First-principles data

Ni$_{2}$Co$_{3}$La (space group P6/mmm, hexagonal)
functional: r2SCAN meta-GGA
remark: the magnetic order is undecided
net magnetic moment μ: 0.8 μB/atom

VBeLiO$_{4}$ (space group I2$_{1}$2$_{1}$2$_{1}$, orthorhombic)
functional: r2SCAN+U
net magnetic moment μ: 0.0 μB/atom

LiV3O2N2 (space group P63/mmc)
functional: r2SCAN meta-GGA
net magnetic moment μ: 0.0 μB/atom

ThCr2Si2-type Ni$_{2}$LaAs$_{2}$
functional: r2SCAN meta-GGA
net magnetic moment μ: 0.0 μB/atom

ordered Hf$_{0.5}$Zr$_{0.5}$BeB (space group Pmmm, orthorhombic)
functional: r2SCAN meta-GGA
net magnetic moment μ: 0.0 μB/atom

Co$_{3}$FeZr$_{2}$ (space group R$\bar{3}$m, rhombohedral)
functional: r2SCAN meta-GGA
net magnetic moment μ: 0.9 μB/atom

LuB$_{3}$O$_{6}$ (space group P6$_{3}$/mmc, hexagonal)
functional: DFT (PBE)
net magnetic moment μ: 0.0 μB/atom

YZr3S6 (space group P6322)
functional: DFT (PBE)
net magnetic moment μ: 0.2 μB/atom

divanadium nitride (space group Pnma, orthorhombic)
functional: r2SCAN meta-GGA
net magnetic moment μ: 0.0 μB/atom

FeMnLi$_{2}$O$_{4}$ (space group C2/c, monoclinic)
functional: r2SCAN+U
net magnetic moment μ: 0.0 μB/atom

ThCo2Ni3 (space group Cmmm)
functional: r2SCAN meta-GGA
net magnetic moment μ: 0.6 μB/atom

Cs3SrInPb3 (space group Cmc21)
functional: r2SCAN meta-GGA
net magnetic moment μ: 0.0 μB/atom

rubidium hexachloroantimonate(V) (space group F$\bar{4}$3m, cubic)
functional: DFT (PBE)
net magnetic moment μ: 0.0 μB/atom

VMnCsBr$_{6}$ (space group P3m1, trigonal)
functional: r2SCAN+U+rVV10
remark: the magnetic order is undecided
net magnetic moment μ: 0.0 μB/atom

BeSrSi (space group P6$_{3}$/mmc, hexagonal)
functional: DFT (PBE)
net magnetic moment μ: 0.0 μB/atom

AlNiTa (space group Cmcm, orthorhombic)
functional: r2SCAN meta-GGA
remark: the magnetic order is undecided
net magnetic moment μ: 0.0 μB/atom

GaSeBr (space group Pmn2$_{1}$, orthorhombic)
functional: r2SCAN+rVV10
net magnetic moment μ: 0.0 μB/atom

WDyB$_{3}$ (space group P2$_{1}$/m, monoclinic)
functional: DFT (PBE)
remark: 4f moments left out
net magnetic moment μ: 0.0 μB/atom

FeSe2 (space group Cmce)
functional: r2SCAN meta-GGA
net magnetic moment μ: 0.0 μB/atom

RuCa$_{2}$Si$_{2}$ (space group C2/m, monoclinic)
functional: r2SCAN meta-GGA
net magnetic moment μ: 0.0 μB/atom

CsCo2NbO6 (space group C2/m)
functional: r2SCAN+rVV10
net magnetic moment μ: 0.0 μB/atom

MnLi$_{4}$OBr$_{4}$ (space group P3m1, trigonal)
functional: r2SCAN meta-GGA
net magnetic moment μ: 0.0 μB/atom

K2LiAlF6 (space group P63mc)
functional: DFT (PBE)
net magnetic moment μ: 0.0 μB/atom

CaBe$_{2}$B$_{2}$O$_{6}$ (space group Fddd, orthorhombic)
functional: r2SCAN meta-GGA
net magnetic moment μ: 0.0 μB/atom